r2SCAN+rVV10//rev-vdW-DF2 predicts that the (101) surface of IrSi (Pnma) (outer planes as cut: Ir2/Si/Si/Si at depths of 0.0/0.2/0.7/1.7 Å, axes: 5.6 × 3.3 × 6.3 Å) (remark: not checked against measurements) has a γ_surf of 2.72 J m-2.
LAK on r2SCAN geometries predicts that an O atom (bonded to 2 Ga and 1 Zn; 2.23 Å from the defect) at interstitial H (charge +1; as a hydroxyl; nearest metals Zn at 2.5 Å, Zn at 2.5 Å, Zn at 2.5 Å, Zn at 2.9 Å and Ga at 2.9 Å) in amorphous Ga-Zn oxide (Ga:Zn = 1:2) (remark: such values missed their lab check; a learned potential made the glass) has a ¹⁷O QCC (C_Q) of 4.19 MHz.
optB88-vdW//rev-vdW-DF2 gives HCOO adsorbed on the Mo(110) surface precovered with 10.7 × 10^14 O atoms/cm² (surface cell area 1.12 nm²) (remark: the same calculation in rev-vdW-DF2 missed its lab check on clean surfaces; the layer has a lower arrangement that the search missed) an energy of formation from H2O(g), CH4(g) and H2(g) of 0.09 eV and a change in adsorption energy relative to the clean surface (positive = weaker binding) of 0.35 eV.
HSE06-D3(BJ)//r2SCAN+rVV10 gives the etch step (*Si)(*SiH)SiF2 + HF(g) + H2O(g) → (*Si)SiF3 + *SiH2 + H2O(g) (HF breaking the Si-Si chain bond, with H2O as the proton's relay; once the site has reacted with 1 HF) on Si(110), with one H on each top Si atom (1.25 nm² cell) (remark: its k-points omit Γ, so the gap may be too wide) a lowest unoccupied energy level of the slab relative to vacuum after the reaction step and removal of any gaseous product of -3.46 eV.
r2SCAN ΔSCF on r2SCAN+rVV10 geometries gives a Pt atom (bonded to 8 C) of gaseous trimethyl(methylcyclopentadienyl)platinum (Pt(MeCp)Me3) (isolated molecule) (remark: its lab check passed, but lacked some of these elements; its calibration, in a metal, may not carry over; less sure for a transition metal in a compound) a Pt 4f7/2 binding energy (referenced to the vacuum level, calibrated to one measured line) of 79.00 eV.
RPBE predicts that F at the Mo(110)/TiN(111) coincidence interface with N-terminated TiN (1 solute per 0.98 nm², 14:13 surface unit cell match, twist angle 0.8°, TiN strain 0.2% and -2.7%) (remark: the same calculation in r2SCAN missed its lab check; an idealized interface, with no sites tried inside the TiN; the fracture surfaces are metastable) has a Rice-Wang change in cleavage work per impurity atom (negative when embrittling), impurity left on the TiN side of the cleaved interface of -2.97 eV.
rev-vdW-DF2//r2SCAN+rVV10 gives copper (111) surface, bare before adsorption, with 1.5 × 10¹⁴ Cl atoms/cm² adsorbed (0.66 nm² surface cell) (remark: r2SCAN+rVV10 missed its lab check on level shifts) an electronic work function of 5.14 eV and a modification-induced work function change, ΔΦ of 0.08 eV.
r2SCAN meta-GGA gives Cl interstitial in an amorphous In-Zn mixed oxide (In:Zn = 1:1 by moles of metal) (at a site where it relaxes in charge state -1 to a chloride ion with one Cl–In bond of 2.41 Å and two Cl–Zn bonds of 2.61 and 2.80 Å, Fermi level at the CBM, relative to ½Cl2) (remark: a learned potential made the glass; not checked against measurements; one site in one model) a formation energy in charge state -1 of -1.03 eV.
ωB97M-V/SMD//B3LYP-D4 gives the aqueous cleavage of the Ti-N bond of Ti(OOH)(OH)2-NHTi(OH)3 (a cluster model of titanium nitride in peroxide) by HF2⁻ (extra explicit waters: 3, etchant: 1 M, path: new group binds to the metal first) (remark: this method missed its lab check; includes the metal's uptake of water; the metal may hold too few waters; forms with a further bridge, which can be much lower, were left out) an E_elec(RC) rel. to isolated reactants of -57.0 kJ mol⁻¹, a relative electronic energy of TS1 (Ti–F formation and H transfer, separated reactants set to zero) of -49.0 kJ mol⁻¹, a ΔEel(INT1, bond intact, new non-aqua ligand on the metal) vs. separated reactants of -111.8 kJ mol⁻¹, an electronic energy of TS2 (Ti–F bond formation) relative to separated reactants of -90.4 kJ mol⁻¹, an electronic energy of the second intermediate (bond intact, new non-water ligand on the metal) relative to separated reactants of -153.5 kJ mol⁻¹ and an electronic energy of the third transition state (Ti–N bond breaking) with respect to the separated reactants of -117.5 kJ mol⁻¹.
r2SCAN+rVV10 gives an unsupported (101) nanosheet comprising 8 cationic layers of orthorhombic Pca21-HfO2 (polar axis along c, 3 H2O adsorbed on each surface and 1 H⁺ transferred from the positive to the negative surface per 36 Å² cell) (remark: not checked against measurements) an out-of-plane distance between metal-ion layers 7 and 8, numbered from the positively poled face of 1.777 Å.
DFT (PBEsol) gives the band of the antisymmetric Hf-Cl stretch of Cl bonded to Hf (one mode per cell) at the reacting site after the step N-H* + HfCl4 → N-HfCl3* + HCl on α-cristobalite SiO2(101) at a coverage of 4.9 NH2 nm⁻² (cell area 1.6 nm²) (remark: such values missed their lab check in r2SCAN+rVV10; one of several forms of this termination; the product may have lower forms; less sure, as it couples to atoms that were held) a harmonic vibrational wavenumber ν̃ of 309 cm-1.
DFT (PBEsol) gives Ga/W co-substituted rutile TiO2 (2 Ga and 1 W per 8 f.u., each replacing one Ti) (lowest-energy configuration in the search, zero-stress geometry, symmetry C2, a ≤ b along the parent rutile axes) (remark: not checked against measurements; functionals disagree on whether it's polar; undoped rutile TiO2 comes out much too soft; includes local shifts around the defects) a site-averaged Ti polar displacement δa of 0.019 Å, an average polar displacement of Ti along b of 0.019 Å and a mean Ti polar displacement ⟨uc⟩ of 0.000 Å.